Computed values

Task: estimate the GGA-PBEsol result for CsCl-type silver fluoride (biaxially strained by +2% in the (001) plane, cell otherwise fixed).
Answer: mean distance to the closest neighbouring atom 2.591 angstrom, shortest bond length from F to its first coordination sphere 2.591 angstrom and maximum first-shell bond length around fluorine 2.591 angstrom

Q: What does PBE+D3(BJ) give for AgBiPCl (space group Pmn2₁) (+1.5% strain along [100], no Poisson relaxation)?
A: The mean distance to the closest neighbouring atom is 2.559 angstrom, the shortest bond length from Bi to its first coordination sphere is 2.726 angstrom and the maximum first-shell bond length around bismuth is 3.232 angstrom.

Q: What does GGA-PBEsol give for NbRu (space group P4/mmm) (+1% strain along [110], no Poisson relaxation)?
A: The mean distance to the closest neighbouring atom is 2.724 angstrom, the shortest bond length from Ru to its first coordination sphere is 2.724 angstrom and the maximum first-shell bond length around ruthenium is 3.367 angstrom.

Q: What does GGA-PBEsol give for hafnium nitride (HfN) (space group P6₃/mmc) (in the NbN lattice)?
A: The mean distance to the closest neighbouring atom is 2.189 angstrom and the ⟨d⟩ from the Hf site to its 6 NNs is 2.189 angstrom.

Q: What does rev-vdW-DF2 give for Pb₂Si₃C₄Ge (space group R3m) (in the Sn₂Si₃C₄Ge lattice)?
A: The mean distance to the closest neighbouring atom is 2.035 angstrom and the Pb-site bond distance averaged over the first neighbor shell is 2.247 angstrom.

Task: estimate the GGA-PBEsol result for a 2D sheet of Ba₃ICl₅.
Answer: mean distance to the closest neighbouring atom 3.078 angstrom, thickness d from the bottommost to the topmost atom 3.249 angstrom, lattice parameter a 8.273 angstrom and ⟨d⟩ from the Ba site to its 6 NNs 3.105 angstrom

Q: What does GGA-PBEsol give for Li₂TaNbO₆ (space group R-3) (biaxially strained by -4.5% in the (0001) plane, cell otherwise fixed)?
A: The mean distance to the closest neighbouring atom is 1.883 angstrom, the shortest bond length from Li to its first coordination sphere is 1.865 angstrom and the maximum first-shell bond length around lithium is 1.865 angstrom.

Task: estimate the GGA-PBE result for Cs4SnS4 (space group P-43m) (+1.5% uniaxial strain along [110], other dimensions held).
Answer: mean distance to the closest neighbouring atom 2.933 angstrom, shortest bond length from S to its first coordination sphere 2.439 angstrom and maximum first-shell bond length around sulfur 2.440 angstrom

Q: What does r²SCAN give for HfNbN₂ (space group P-6m2) (in the HfZrN₂ lattice)?
A: The mean distance to the closest neighbouring atom is 2.270 angstrom and the ⟨d⟩ from the Nb site to its 6 NNs is 2.262 angstrom.

Q: What does GGA-PBEsol give for CsH2PO4 (space group P21/m) (+3.38% shear strain between [001] and [010])?
A: The mean distance to the closest neighbouring atom is 1.470 angstrom, the shortest bond length from P to its first coordination sphere is 1.517 angstrom and the maximum first-shell bond length around phosphorus is 1.575 angstrom.

Task: estimate the GGA-PBE result for CoNi3Si4 (space group R3) (+2.25% shear strain between [0001] and [11-20]).
Answer: mean distance to the closest neighbouring atom 2.351 angstrom, shortest bond length from Si to its first coordination sphere 2.319 angstrom and maximum first-shell bond length around silicon 2.812 angstrom

Task: estimate the GGA-PBE result for PbZn₄S₅ (space group I-4m2) (in the CdZn₄S₅ lattice).
Answer: mean distance to the closest neighbouring atom 2.363 angstrom and ⟨d⟩ from the Pb site to its 4 NNs 2.770 angstrom

Q: What does GGA-PBEsol give for Ag₃In₄Sb (space group Pm) ([100]–[010] shear strain: +0.75%)?
A: The mean distance to the closest neighbouring atom is 2.804 angstrom, the shortest bond length from Sb to its first coordination sphere is 2.803 angstrom and the maximum first-shell bond length around antimony is 3.003 angstrom.

Task: estimate the GGA-PBE result for aluminum nitride (AlN) (space group Fm-3m) (biaxially strained by -3% in the (001) plane, cell otherwise fixed).
Answer: mean distance to the closest neighbouring atom 1.974 angstrom, shortest bond length from N to its first coordination sphere 1.974 angstrom and maximum first-shell bond length around nitrogen 2.035 angstrom

Task: estimate the GGA-PBEsol result for Ga3ScO6 (space group R3) (on the lattice of Ga3AlO6).
Answer: mean distance to the closest neighbouring atom 1.897 angstrom and ⟨d⟩ from the Sc site to its 6 NNs 2.063 angstrom

Q: What does GGA-PBE give for a 2D sheet of BiSbSe₃ (+1% equibiaxial in-plane strain)?
A: The mean distance to the closest neighbouring atom is 2.869 angstrom, the thickness d from the bottommost to the topmost atom is 6.927 angstrom, the shortest bond length from Se to its first coordination sphere is 2.784 angstrom and the maximum first-shell bond length around selenium is 3.079 angstrom.